Computed values

monoclinic SnCdCu2SeS3 in Cm, no. 8
functional: DFT (PBEsol)
B_0: 72 GPa

monoclinic TaRbSCl4 in C2, no. 5, +2% biaxial strain in the (010) plane
functional: r2SCAN meta-GGA
static relative permittivity: 6.8